DFT results

crystal	symmetry	method	result
Fe2Pt	Pnma, No. 62	r2SCAN	plasma frequency 4.90 eV; rms Fermi velocity 4.82 ×10⁵ m/s; resistivity times mean free path 13.6 ×10⁻¹⁶ Ω m²; lowest plasma frequency 4.47 eV; highest plasma frequency 5.12 eV; resistivity times mean free path along best axis 13.0 ×10⁻¹⁶ Ω m²
Ca3Ag7Ge4	C2/m	r2SCAN	volume 20.3 Å³ per atom
Fe2PdCl8	C2/m, No. 12	r2SCAN+U+rVV10	nearest neighbours (Fe–Cl) 2.14 Å; nearest neighbours (Pd–Cl) 2.33 Å
Ca3MgSn2	Ibam, No. 72	r2SCAN with spin–orbit coupling	valence spin splitting 0.00 meV; valence spin splitting coefficient α 0.00 eV Å; conduction spin splitting 0.00 meV; conduction spin splitting coefficient α 0.00 eV Å